trigonal Cd2 K2 O7 Si2 (space group #162)
functional: PBE0
clamped-ion dielectric permittivity ε(∞): 3.01
frequency of the softest optical mode at the Brillouin-zone center: 74 cm⁻¹
ω$_{max}$(Γ) with LO–TO splitting: 1045 cm⁻¹